Calculated properties

formula; case; functional; remark; log10 of the proton hop rate (s⁻¹) to another O, lowest-barrier hop, charge state +1, 100 °C; log10 of the proton hop rate (s⁻¹) to another O, lowest-barrier hop, charge state +1, 250 °C
interstitial H in amorphous InGaZnO4 of low density (5.53 g/cm³); mean over sites; HSE06 + transition-state theory with r2SCAN prefactors; "a learned potential made the glass; not checked against measurements"; 4.4; 6.8